Calculated properties

## non-crystalline In-Ga oxide of metal composition In:Ga = 3:1, O atom (neighbours In at 2.05 Å (which has 4 O), In at 2.11 Å (6 O), In at 2.13 Å (4 O); 2.97 Å from the defect) at an O vacancy with one H 3.7 Å away (charge -1; as H on metal; the missing O was bonded to 2 In and 1 Ga; the metals nearest to the vacant site are In at 2.0 Å, In at 2.0 Å, In at 3.4 Å, In at 3.4 Å and In at 3.5 Å)
LAK on r2SCAN geometries results
remark: such values missed their lab check; a learned potential made the glass; metals trap two of the electrons, and in HSE06 such forms are almost never as stable as charge +1
¹⁷O quadrupole coupling constant (C_Q): 4.79 MHz
EFG asymmetry parameter η: 0.35

## amorphous In-Ga-Zn oxide (In:Ga:Zn = 2:3:1), O atom (bonded to 1 In and 2 Ga; 2.59 Å from the defect) at interstitial H (charge -1; as H on metal; nearest metals Ga at 1.7 Å, Zn at 1.8 Å, Ga at 2.7 Å, Ga at 3.1 Å and In at 3.2 Å)
HSE06 on r2SCAN geometries results
remark: such values missed their lab check; a learned potential made the glass; usually not the lowest form at this charge
¹⁷O quadrupole coupling constant (C_Q): 5.25 MHz

## non-crystalline Ga-Zn oxide of metal composition Ga:Zn = 5:1, O atom (bonded to 2 Ga and 1 Zn at 1.87 to 1.98 Å), defect-free, melt-quenched sample 8
LAK on r2SCAN geometries results
remark: such values missed their lab check; a learned potential made the glass
¹⁷O quadrupole coupling constant (C_Q): -2.62 MHz

## non-crystalline In-Zn oxide of metal composition In:Zn = 2:1, O atom (of a hydroxyl; neighbours Zn at 2.00 Å (which has 4 O), Zn at 2.08 Å (5 O), In at 2.30 Å (6 O); H at 0.976 Å; 0.98 Å from the defect) at interstitial H (charge -1; as a hydroxyl; nearest metals Zn at 2.4 Å, Zn at 2.5 Å, In at 2.7 Å, In at 2.8 Å and In at 3.0 Å)
DFT-r2SCAN results
remark: such values missed their lab check; a learned potential made the glass; metals trap two of the electrons, and in HSE06 such forms are almost never as stable as charge +1; includes a lasting rearrangement of the glass
¹⁷O quadrupole coupling constant (C_Q): -5.89 MHz
EFG asymmetry parameter η: 0.46

## non-crystalline In-Ga oxide of metal composition In:Ga = 1:1, O atom (bonded to 2 In and 1 Ga; 2.62 Å from the defect) at an O vacancy holding one H (charge +1; as H on metal; the missing O was bonded to 1 In and 2 Ga; nearest metals Ga at 1.9 Å, In at 2.3 Å, Ga at 2.8 Å, In at 3.5 Å and In at 3.6 Å)
HSE06 on r2SCAN geometries results
remark: such values missed their lab check; a learned potential made the glass
¹⁷O quadrupole coupling constant (C_Q): 5.47 MHz

## amorphous mixed oxide of indium, gallium and zinc in the atomic proportions 10:1:1, O atom (bonded to 4 In; 3.08 Å from the defect) at interstitial H (charge -1; as a hydroxyl; nearest metals In at 2.4 Å, In at 2.5 Å, In at 2.7 Å, In at 2.9 Å and Ga at 3.2 Å)
LAK on r2SCAN geometries results
remark: such values missed their lab check; a learned potential made the glass; it may ionize in a larger cell; metals trap two of the electrons, and in HSE06 such forms are almost never as stable as charge +1; includes a lasting rearrangement of the glass; the sign means little, as η is near 1
¹⁷O quadrupole coupling constant (C_Q): -3.20 MHz

## amorphous mixed oxide of indium, gallium and zinc in the atomic proportions 1:3:2, O atom (bonded to 2 Ga and 2 Zn; to 1 Ga and 3 Zn without the defect; 1.65 Å from the defect) at an O vacancy with one H 3.9 Å away (charge -1; as H on metal; the missing O was bonded to 1 Ga and 3 Zn; the metals nearest to the vacant site are Ga at 1.6 Å, Zn at 1.6 Å, Ga at 2.0 Å, Ga at 3.2 Å and Ga at 3.3 Å)
LAK on r2SCAN geometries results
remark: such values missed their lab check; a learned potential made the glass; it may ionize in a larger cell; metals trap two of the electrons, and in HSE06 such forms are almost never as stable as charge +1; the sign means little, as η is near 1
¹⁷O quadrupole coupling constant (C_Q): 2.65 MHz

## amorphous mixed oxide of indium, gallium and zinc in the atomic proportions 3:1:1, O atom (bonded to 3 In; to 4 In without the defect; 3.30 Å from the defect) at an O vacancy holding one H (charge +1; as H on metal; the missing O was bonded to 2 In, 1 Ga and 1 Zn; nearest metals Ga at 1.7 Å, In at 2.2 Å, In at 2.3 Å, Zn at 2.7 Å and Ga at 3.2 Å)
DFT-r2SCAN results
remark: such values missed their lab check; a learned potential made the glass; includes a lasting rearrangement of the glass
¹⁷O quadrupole coupling constant (C_Q): 4.18 MHz
EFG asymmetry parameter η: 0.36

## non-crystalline In-Zn oxide of metal composition In:Zn = 5:1, O atom (bonded to 3 In at 2.08 to 2.20 Å), defect-free, melt-quenched sample 7
r2SCAN with semicore states results
remark: such values missed their lab check; a learned potential made the glass
¹⁷O quadrupole coupling constant (C_Q): 3.34 MHz

## non-crystalline In-Zn oxide of metal composition In:Zn = 1:3, O atom (bonded to 3 Zn at 1.88 to 1.96 Å), defect-free, melt-quenched sample 5
LAK on r2SCAN geometries results
remark: such values missed their lab check; a learned potential made the glass
¹⁷O quadrupole coupling constant (C_Q): 3.25 MHz

## non-crystalline Ga-Zn oxide of metal composition Ga:Zn = 1:5, O atom (bonded to 4 Zn; 3.74 Å from the defect) (the lower in coupling of 2 such) at an O vacancy (charge 0; the missing O was bonded to 4 Zn; nearest metals Zn at 1.5 Å, Zn at 1.5 Å, Zn at 1.9 Å, Zn at 2.4 Å and Zn at 3.4 Å)
LAK on r2SCAN geometries results
remark: such values missed their lab check; a learned potential made the glass
¹⁷O quadrupole coupling constant (C_Q): -2.44 MHz

## amorphous In-Ga-Zn oxide (In:Ga:Zn = 1:1:2), O atom (bonded to 1 Ga and 3 Zn; 3.71 Å from the defect) at an O vacancy with one H 4.8 Å away (charge -1; as H on metal; the missing O was bonded to 1 In and 2 Zn; the metals nearest to the vacant site are In at 1.4 Å, Zn at 2.0 Å, Zn at 2.5 Å, Zn at 3.1 Å and Zn at 3.3 Å)
LAK on r2SCAN geometries results
remark: such values missed their lab check; a learned potential made the glass; metals trap two of the electrons, and in HSE06 such forms are almost never as stable as charge +1
¹⁷O quadrupole coupling constant (C_Q): -2.01 MHz

## non-crystalline In-Ga oxide of metal composition In:Ga = 1:5, O atom (bonded to 1 In and 2 Ga; 3.20 Å from the defect) (the lower in coupling of 2 such) at an O vacancy (charge 0; the missing O was bonded to 3 Ga; nearest metals Ga at 1.4 Å, Ga at 1.6 Å, Ga at 2.8 Å, Ga at 3.2 Å and Ga at 3.4 Å)
LAK on r2SCAN geometries results
remark: such values missed their lab check; a learned potential made the glass
¹⁷O quadrupole coupling constant (C_Q): 4.08 MHz

## non-crystalline In-Ga oxide of metal composition In:Ga = 2:1, O atom (bonded to 3 In and 1 Ga; 2.96 Å from the defect) at an O vacancy holding one H (charge +1; as H on metal; the missing O was bonded to 4 In; nearest metals In at 2.0 Å, In at 2.2 Å, In at 2.3 Å, In at 2.6 Å and In at 3.6 Å)
LAK on r2SCAN geometries results
remark: such values missed their lab check; a learned potential made the glass
¹⁷O quadrupole coupling constant (C_Q): 1.99 MHz

## non-crystalline In-Zn oxide of metal composition In:Zn = 1:2, O atom (bonded to 4 Zn; 3.81 Å from the defect) at an O vacancy with one H 2.9 Å away (charge -1; as H on metal; the missing O was bonded to 4 Zn; the metals nearest to the vacant site are Zn at 1.5 Å, Zn at 1.6 Å, Zn at 1.8 Å, Zn at 2.3 Å and Zn at 3.2 Å)
DFT-r2SCAN results
remark: such values missed their lab check; a learned potential made the glass; it may ionize in a larger cell; metals trap two of the electrons, and in HSE06 such forms are almost never as stable as charge +1
¹⁷O quadrupole coupling constant (C_Q): 2.36 MHz
EFG asymmetry parameter η: 0.23

## non-crystalline Ga-Zn oxide of metal composition Ga:Zn = 2:1, O atom (bonded to 3 Ga at 1.89 to 2.00 Å), defect-free, melt-quenched sample 7
r2SCAN with semicore states results
remark: such values missed their lab check; a learned potential made the glass
¹⁷O quadrupole coupling constant (C_Q): 5.71 MHz

## glassy Ga<sub>2</sub>O<sub>3</sub>, O atom (bonded to 3 Ga at 1.83 to 1.85 Å), defect-free, melt-quenched sample 8
r2SCAN with semicore states results
remark: such values missed their lab check; a learned potential made the glass
¹⁷O quadrupole coupling constant (C_Q): 5.16 MHz

## amorphous Ga-Zn oxide (Ga:Zn = 1:2), O atom (bonded to 1 Ga and 2 Zn; 3.05 Å from the defect) at interstitial H (charge +1; as a hydroxyl; nearest metals Zn at 2.4 Å, Ga at 2.4 Å, Zn at 2.5 Å, Zn at 2.7 Å and Ga at 2.9 Å)
LAK on r2SCAN geometries results
remark: such values missed their lab check; a learned potential made the glass
¹⁷O quadrupole coupling constant (C_Q): 4.42 MHz

## amorphous InGaZnO<sub>4</sub> cooled from the melt at 3 K/ps, O atom (bonded to 2 In and 2 Ga; 2.99 Å from the defect) at interstitial H (charge -1; as H on metal; nearest metals In at 1.8 Å, Zn at 2.5 Å, Ga at 2.9 Å, In at 3.1 Å and Ga at 3.1 Å)
HSE06 on r2SCAN geometries results
remark: such values missed their lab check; a learned potential made the glass; usually not the lowest form at this charge; includes a lasting rearrangement of the glass
¹⁷O quadrupole coupling constant (C_Q): 3.53 MHz

## amorphous mixed oxide of indium, gallium and zinc in the atomic proportions 3:2:1, O atom (bonded to 2 In and 1 Ga at 1.87 to 2.20 Å), defect-free, melt-quenched sample 7
LAK on r2SCAN geometries results
remark: such values missed their lab check; a learned potential made the glass
¹⁷O quadrupole coupling constant (C_Q): 4.40 MHz

## non-crystalline Ga-Zn oxide of metal composition Ga:Zn = 1:1, O atom (bonded to 1 Ga and 2 Zn; 1.69 Å from the defect) at interstitial H (charge -1; as a hydroxyl; nearest metals Zn at 2.6 Å, Ga at 2.6 Å, Zn at 2.7 Å, Zn at 2.8 Å and Ga at 2.9 Å)
HSE06 on r2SCAN geometries results
remark: such values missed their lab check; a learned potential made the glass; metals trap two of the electrons; the sign means little, as η is near 1
¹⁷O quadrupole coupling constant (C_Q): -3.25 MHz

## amorphous mixed oxide of indium, gallium and zinc in the atomic proportions 5:1:3, O atom (bonded to 1 In and 3 Zn; 2.78 Å from the defect) at interstitial H (charge +1; as a hydroxyl; nearest metals Zn at 2.4 Å, Zn at 2.5 Å, Zn at 2.5 Å, In at 2.6 Å and In at 2.7 Å)
DFT-r2SCAN results
remark: such values missed their lab check; a learned potential made the glass; the structure isn't a minimum in HSE06; includes a lasting rearrangement of the glass
¹⁷O quadrupole coupling constant (C_Q): -2.05 MHz
EFG asymmetry parameter η: 0.47

## amorphous In-Ga oxide (In:Ga = 1:2), O atom (bonded to 2 In and 1 Ga; to 1 In and 2 Ga without the defect; 3.01 Å from the defect) at an O vacancy (charge 0; the missing O was bonded to 3 Ga; nearest metals Ga at 1.4 Å, Ga at 1.6 Å, Ga at 2.3 Å, In at 3.2 Å and In at 3.7 Å)
DFT-r2SCAN results
remark: such values missed their lab check; a learned potential made the glass; includes a lasting rearrangement of the glass
¹⁷O quadrupole coupling constant (C_Q): 2.77 MHz
EFG asymmetry parameter η: 0.72

## amorphous mixed oxide of indium, gallium and zinc in the atomic proportions 4:1:1, O atom (bonded to 3 In and 1 Ga at 1.87 to 2.45 Å), defect-free, melt-quenched sample 7
r2SCAN with semicore states results
remark: such values missed their lab check; a learned potential made the glass
¹⁷O quadrupole coupling constant (C_Q): 3.22 MHz